When As_{Se} in cobalt monoselenide (P-3m1) (1 out of 18) is calculated with HISS (remark: doubtful: the cells may be in different spin or electronic states, so their differences needn't come from the stated change), the mean density of states in a window of roughly ±0.4 eV centred on E_F is 0.414 states/eV per atom.
When uranium trisilicide (311) (Pm-3m) (film thickness 12.0 Å) is calculated with N12, the mean density of states in a window of roughly ±0.2 eV centred on E_F is 1.266 states/eV per atom.
We ran r2SCAN+D3(BJ) on a neutral Te-on-Bi antisite in Bi2Sb2Se3Te3 (C2/m) (30-atom cell, from the pure elements) and found that its defect formation enthalpy ΔH_f is 1.68 eV.
When LaO2 (Immm) is calculated with BLYP (remark: doubtful: it includes the strain energy of another functional's geometry), the formation energy is -3.02 eV/atom.
When the (100) surface of Sc5Bi4Te (I4/m) (9.3 Å film) is calculated with HSE, the mean density of states in a window of roughly ±0.2 eV centred on E_F is 0.312 states/eV per atom.
When Mo_{Pt} (next to 3 Pt and 3 Te) in mitrofanovite Pt3Te4 (1 out of 12) is calculated with PET-OMAD-S (machine-learned potential), the substitutional energy is 1.20 eV.
We ran r²SCAN on Mg2Zn3S2Te3 (11-20) (R3m) (film thickness 6.3 Å) and found that its surface formation energy is 0.36 J/m^2.
We ran r2SCAN+D4 on a neutral P vacancy (site 3 of 3) in InAl3P3As (Pmm2) (64-atom cell, from the pure elements) and found that its defect formation enthalpy ΔH_f is 4.89 eV.